Computed values

| Compound | Space group | Theory | Result |
|---|---|---|---|
| Sc3C | P63/mcm | PBEsol | density of states within about 0.2 eV of the Fermi energy 1.625 states/eV per atom; VRH shear modulus G 32.53 GPa; Young's modulus E in the Hill approximation 81.94 GPa; elastic constant C11 102.6 GPa; elastic constant C12 36.17 GPa; elastic constant C13 18.25 GPa |
| ZrCoZn | Cmcm, orthorhombic | HSE06 | density of states within about 0.2 eV of the Fermi energy 0.413 states/eV per atom; VRH shear modulus G 66.66 GPa; Young's modulus E in the Hill approximation 174.0 GPa; isotropic Poisson ratio (VRH) 0.305; longitudinal acoustic velocity (polycrystalline average) 5.498 km/s; speed of sound (shear waves, polycrystal) 2.912 km/s |